Calculated properties

We ran B3LYP-D4/C-PCM on the second intermediate in the aqueous cleavage of the Zn-O bond of Zn(OH)(H2O)2-OSn(OH)3 (a cluster model of an oxide of In, Ga, Zn or Sn, such as IGZO or ITO) by HF with H3O⁺ (3 further explicit waters, etchant at 1 mol/L, its parts already together, a path on which the metal first binds the new group; at this point: with the bond whole and a new group other than water on the metal) and found that its zinc–oxygen separation along the bond to the leaving group is 2.320 Å, its internuclear separation R(Zn–F) of the new bond is 1.935 Å and its entering group–reaction centre–leaving group bond angle is 88 deg.